Computed values

Sc2Sr2O5 (C2/m)
functional: r2SCAN+rVV10
density ρ: 4.40 g/cm3
decomposition energy (negative if stable): 104 meV atom⁻¹
cohesive energy (E_coh): 6.40 eV/atom

Au8Ag7NaF32 (I422)
functional: PBE0
density ρ: 6.57 g/cm3
decomposition energy (negative if stable): 0 meV atom⁻¹

CsCl-type IrTi
functional: r2SCAN+rVV10
density ρ: 13.42 g/cm3
decomposition energy (negative if stable): 114 meV atom⁻¹
cohesive energy (E_coh): 7.09 eV/atom
electronic DOS g(EF): 0.96 per eV per atom

Hf5Sc3N8 (R-3m)
functional: r²SCAN
density ρ: 10.30 g/cm3
decomposition energy (negative if stable): 1 meV atom⁻¹
cohesive energy (E_coh): 7.20 eV/atom
electronic DOS g(EF): 0.23 per eV per atom

AgTeSe (P2/c)
functional: r2SCAN+rVV10
density ρ: 6.78 g/cm3
decomposition energy (negative if stable): 38 meV atom⁻¹
cohesive energy (E_coh): 2.83 eV/atom
electronic DOS g(EF): 0.23 per eV per atom

ordered MgTe0.75Se0.25 (Pmm2)
functional: r2SCAN+rVV10
density ρ: 3.70 g/cm3
decomposition energy (negative if stable): 18 meV atom⁻¹
cohesive energy (E_coh): 3.31 eV/atom

ZnSrBaP2 (Cmc21)
functional: r2SCAN+rVV10
density ρ: 4.41 g/cm3
decomposition energy (negative if stable): -5 meV atom⁻¹
cohesive energy (E_coh): 3.71 eV/atom

Ba4Cu (P63/mmc)
functional: vdW-DF3-opt2
density ρ: 4.16 g/cm3
decomposition energy (negative if stable): 12 meV atom⁻¹
electronic DOS g(EF): 1.20 per eV per atom

K3SbSe4 (R3c)
functional: r2SCAN+rVV10
density ρ: 3.66 g/cm3
decomposition energy (negative if stable): -29 meV atom⁻¹
cohesive energy (E_coh): 3.07 eV/atom

MgLaGe2 (I41/amd)
functional: r²SCAN
density ρ: 5.59 g/cm3
decomposition energy (negative if stable): 9 meV atom⁻¹
cohesive energy (E_coh): 4.04 eV/atom
electronic DOS g(EF): 0.23 per eV per atom

In8Sc7BiSe16 (C2/m)
functional: HSEsol
density ρ: 5.59 g/cm3
decomposition energy (negative if stable): 80 meV atom⁻¹

Sc4SbS2 (Cmcm)
functional: r2SCAN+rVV10
density ρ: 4.29 g/cm3
decomposition energy (negative if stable): 17 meV atom⁻¹
cohesive energy (E_coh): 5.30 eV/atom
electronic DOS g(EF): 0.37 per eV per atom